optB88-vdW predicts that ordered Hf0.75Ti0.25Se2 (C2/m, No. 12) (strained +4.5% in shear between [100] and [010]) has a total energy per atom referenced to zero strain of 1.806 meV per atom and a τ_shear of 0.517 GPa.
PBEsol gives In5Ga2PAs6 (R3m) (+0.75% biaxial strain in the (0001) plane) a total energy per atom referenced to zero strain of 1.057 meV per atom and a ⟨σ∥⟩ (tension positive) of 0.903 GPa.